First-principles data

A (110)-oriented surface of RuFeIr4 [#47] (slab thickness = 4.4 Å) was studied in LDA+SOC, where its electron work function equals 5.6 eV.

A (100)-oriented surface of In2Te [#63] (slab thickness = 4.3 Å) was studied in LDA (remark: doubtful: it includes the strain energy of another functional's geometry), where its surface energy γ equals 0.4 J/m^2.